amorphous In-Ga-Zn-O (In:Ga:Zn = 4:1:1), O atom (bonded to 2 In, 1 Ga and 1 Zn; 3.42 Å from the defect) at interstitial H (charge -1; as a hydroxyl; nearest metals Zn at 2.4 Å, In at 2.5 Å, Zn at 2.7 Å, In at 2.8 Å and In at 3.0 Å) / HSE06 on r2SCAN geometries (remark: such values missed their lab check; a learned potential made the glass; it may ionize in a larger cell; metals trap two of the electrons, and in HSE06 such forms are almost never as stable as charge +1) / C_Q(¹⁷O): 2.80 MHz
the gas-phase abstraction B(CH3)3 + F → B(CH2)(CH3)2 + HF / ωB97X-D3(BJ) / C–H bond distance (reacting bond, first reactant): 1.11 Å / Mayer bond index for the C-H bond that reacts in the first reactant: 0.91 / Hirshfeld partial charge on C at the reaction center of the first reactant: -0.22 e
aqueous cleavage of the Ge-O bond of GeH2(GeH3)-OH (a cluster model of germanium) by F⁻, 3 further explicit waters, etchant at 1 mol/L, associative path / ωB97M-V/C-PCM//B3LYP-D4 (remark: this method missed its lab check) / ΔG of the product complex vs. separated reactants (25 °C): 93.5 kJ mol⁻¹
amorphous In-Ga oxide (In:Ga = 3:1), O atom (bonded to 1 In and 2 Ga at 1.88 to 2.23 Å), defect-free, quenched sample 5 / HSE06 on r2SCAN geometries (remark: such values missed their lab check; a learned potential made the glass) / C_Q(¹⁷O): 4.82 MHz
low-cristobalite SiO2(101) functionalized with 2.4 Me3SiO and 2.4 OH per square nanometre, one impact of a neutral 25 eV Ar atom, incident along the normal, on a line that passes 1.79 Å from H 0.4 Å above the top and 1.19 Å from H 0.1 Å below the top, slab at 0 K, depths below the host's highest atom, negative above it / r2SCAN molecular dynamics (remark: the total energy wasn't well conserved; one trajectory, not a mean) / kinetic energy of the impinging particle at a simulation time of 38.1 fs: 20.15 eV / kinetic energy of the impinging particle at a simulation time of 44.5 fs: 19.60 eV / kinetic energy of the impinging particle at a simulation time of 61.5 fs: 4.50 eV / kinetic energy of the impinging particle at a simulation time of 83.7 fs: 1.29 eV / kinetic energy of the impinging particle at a simulation time of 158.7 fs: 1.06 eV / kinetic energy of the impinging particle at a simulation time of 259.2 fs: 0.96 eV
bare (110)-oriented tungsten surface, ordered monolayer of C6H6O (R-OH → RO* + ½ H2, R = phenyl), 4.04 molecules per nm², 2 per cell / r2SCAN+rVV10 on rev-vdW-DF2 geometries (remark: not checked against measurements; a ring has leant over, and binds through its carbons) / SAM formation energy per molecule vs the unfunctionalized surface and gas-phase precursor (negative if exothermic): -2.43 eV
isolated Ir adatom at a close-packed step edge of Ag(100) / RPBE (remark: the same calculation in r2SCAN+rVV10 missed its lab check on barriers; the adatom is metastable, as it's lower once it enters or rearranges the surface) / E_a for hopping on the upper terrace: 1.082 eV / activation energy for adatom hopping along the foot of the step: 0.615 eV / energy barrier for an adatom at the upper step edge to hop down to the lower terrace: 1.247 eV / ΔE_ES for the hopping mechanism, E_TS(descent) − E_TS(terrace): 0.197 eV / exchange barrier for interlayer transport down the step, measured from the upper-edge site: 0.229 eV / Schwoebel barrier for exchange at the step edge (descent saddle less terrace saddle): -0.822 eV
Mo [Im-3m, No. 229], substitutional Cl-S pair (both on Mo sites), 108-site supercell, 2.84 Å apart, on lattice sites 2.73 Å apart, sharing no host neighbours / r2SCAN meta-GGA / relaxation volume difference ΔΩ_rel (pair minus sum of isolated defects): 2.6 Å^3 / greatest distance moved by a host atom: 0.09 Å / Bader charge on Cl: -0.75 e / shortest chlorine-molybdenum distance: 2.44 Å / distance of the chlorine atom from its nominal lattice position: 0.68 Å / Bader charge on S: -1.03 e